InAlS3 (R3c), P substituting for S, 1 in 18 by DFT-PBE => cell length a 6.375 Å, unit-cell edge length c 17.10 Å, ⟨d⟩ from the doped site to its 4 NNs 2.573 Å, ΔV/V (per-atom volumes) 0.477 %
Pb$_6$S$_5$Se (P$\bar{3}$m1, no. 164) by PET-OMat-S (machine-learned potential) => K$_0$ 48 GPa
Ga2AlBN2As2 (Pm) by PET-OMat-S (machine-learned potential) => volume per atom 15.1 Å³ per atom
β-germanium nitride(0001) surface (P6$_3$/m, no. 176), 7.8 Å film by DFT (LDA) (remark: doubtful: it includes the strain energy of another functional's geometry) => γ$_{surf}$ 2.28 J m-2
MgCd3SSeTe2 (Pmm2) by HSE03 (remark: doubtful: it includes the strain energy of another functional's geometry) => enthalpy of mixing ΔH$_{mix}$ from the Pmm2 end members Cd$_4$SSeTe$_2$ and Mg$_4$SSeTe$_2$ -6.377 meV per atom
HfSnS4 (I-4), Mo substituting for Sn, 1 in 5 by HSE06@PBE => calculated widest band gap in the vicinity of the Fermi level 1.358 eV, calculated energy gap between occupied and unoccupied states 0.532 eV, total spin moment per cell 1.99 Bohr magnetons, highest spin magnetic moment among all atomic sites 1.295 Bohr magnetons
SrPd2Ge2 (Fmmm) by DFT-r2SCAN => cell length a 6.211 Å, lattice parameter b 6.220 Å, unit-cell edge length c 10.31 Å, calculated density 7.433 g cm⁻³, mean nearest-neighbour distance 2.696 Å, mean nearest-neighbour (NN) distance of palladium for a coordination number of 4 2.525 Å
CaCuPt$_4$ (Cmmm, no. 65) by PET-OMAD-S (machine-learned potential) => aggregate shear-wave velocity V$_S$ 2.180 km s⁻¹, θ$_D$ from elastic constants 282.2 K
Al$_2$GaN$_3$ (P6$_3$mc, no. 186), zinc at the gallium position (Zn$_{\mathrm{Ga}}$), 1 in 8 by PET-MAD-S 1.6 (machine-learned potential) => substitution energy E$_{sub}$ 2.17 eV
Au$_3$Cd$_2$(001) surface (C2/m, no. 12), 14.2 Å film by revPBE => vacuum work function 4.16 eV
AgPt$_2$Zn (P4/mmm, no. 123), magnesium at the silver position (Mg$_{\mathrm{Ag}}$), 1 in 8 by DFT-PBEsol => electronic DOS in a window of about ±0.4 eV centered on the Fermi energy 0.408 states/eV per atom
MgRuSn4 (I4/mcm), neutral Ru vacancy, 24-atom cell, from the pure elements by DFT-r2SCAN => formation energy 2.49 eV
NbS$_4$Sn (P$\bar{3}$m1, no. 164), gallium at the tin position (Ga$_{\mathrm{Sn}}$), 1 in 4 by DFT (LDA) (remark: doubtful: it includes the strain energy of another functional's geometry) => substitution energy E$_{sub}$ -0.17 eV
alpha-platinum dioxide (P$\bar{3}$m1, no. 164), 2D sheet, 1 layer by SevenNet-l3i5+D3(BJ) (machine-learned potential) => ΔH$_f$ -0.30 eV/atom
rutile tin dioxide(100) surface (P4$_2$/mnm, no. 136), 7.2 Å film by DFT (LDA) => calculated E$_{gap}$ 1.47 eV; vs measured: bulk SnO2 (tetragonal, P42/mnm): band gap = 3.6 eV
Ca$_2$Cu$_6$P$_5$ (Fmmm, no. 69), cadmium at the calcium position (Cd$_{\mathrm{Ca}}$), 1 in 4 by rev-vdW-DF2 (remark: doubtful: it includes the strain energy of another functional's geometry) => substitution energy E$_{sub}$ 3.31 eV
ordered BiSbS$_{1.5}$Te$_{1.5}$ (Cm, no. 8) by DFT-HSE06 => calculated lowest direct band-gap energy E$_{dir}$ 0.339 eV
InGa3N4 (P63mc), neutral Ga interstitial, 48-atom cell by DFT-PBE (remark: doubtful) => total spin moment per cell 0.000 Bohr magnetons, highest spin magnetic moment among all atomic sites 0.000 Bohr magnetons
Mg2SiGeO6 (R3), Ga substituting for Si, 1 in 4 by DFT (LDA) => total spin moment per cell 0.995 Bohr magnetons, highest spin magnetic moment among all atomic sites 0.079 Bohr magnetons
HfN$_5$NbZr$_3$ (Imm2, no. 44) by MACE-MPA-0 (machine-learned potential) => θ$_D$ from elastic constants 521.1 K
CdTe (cadmium telluride), (110) slab, 7.0 Å film by DFT-PBE => γ$_{surf}$ 0.22 J m-2
MgZnCl4 (C2/m), sheet, 1 layer by HSE06@PBE => calculated lowest direct band-gap energy E$_{dir}$ 6.145 eV
rock-salt cesium chloride(001) surface (Fm$\bar{3}$m, no. 225), 6.9 Å film by DFT-PBE => VBM depth below vacuum 5.77 eV; vs measured: CsCl (Pm-3m): ionisation energy = 7.71 eV (photoelectric threshold)
ordered InP$_{0.25}$As$_{0.75}$ (Cm, no. 8), silicon at the arsenic position (Si$_{\mathrm{As}}$) (site 4 of 4), 16.7% Si by r2SCAN+D3(BJ) => calculated widest band gap in the vicinity of the Fermi level 0.258 eV, calculated energy gap between occupied and unoccupied states 0.000 eV
ordered In$_{0.75}$Ga$_{0.25}$S, 2D sheet by DFT-r2SCAN => max. Γ phonon freq. (computed cell) 333.5 1/cm, enthalpy of mixing from the two-dimensional end members GaS and InS of the same structure type 18.62 meV per atom
HfWNi4 (C2/m) by DFT-PBEsol => cell length a 8.402 Å, lattice parameter b 3.122 Å, unit-cell edge length c 6.360 Å, calculated density 12.82 g cm⁻³, mean nearest-neighbour distance 2.506 Å, β angle of the conventional unit cell 112.0 °
C$_3$GeSi$_6$Sn$_2$ (Cm, no. 8) by DFT-PBE => volume per atom 17.6 Å³ per atom
CoMnV$_2$(110) surface (P4/mmm, no. 123), 8.1 Å film by DFT-r2SCAN (remark: doubtful) => electronic DOS in a window of about ±0.2 eV centered on the Fermi energy 0.902 states/eV per atom, spin polarization around the Fermi energy 3.05 %, highest spin magnetic moment among all atomic sites 2.326 Bohr magnetons
Al$_2$Ga(100) surface (C2/m, no. 12), 7.0 Å film by PET-OMAD-S (machine-learned potential) => γ$_{surf}$ 0.71 J m-2
Mo$_2$Si$_8$TaTi (C222, no. 21), neutral hydrogen interstitial (H$_{\mathrm{i}}$), 24-atom cell, from the pure elements by DFT-PBEsol => formation energy 1.01 eV
ordered WS$_{1.5}$Se$_{0.5}$ (P3m1, no. 156), chromium at the tungsten position (Cr$_{\mathrm{W}}$) (next to 6 S), 1 in 8 by PBE+D3(BJ) (remark: doubtful) => substitution energy E$_{sub}$ 0.65 eV
BCoFe(110) surface (Fmmm, no. 69), 7.1 Å film by DFT-PBEsol => mean nearest-neighbour distance 2.023 Å, slab thickness between the outermost nuclei 6.366 Å, smallest interatomic separation 1.930 Å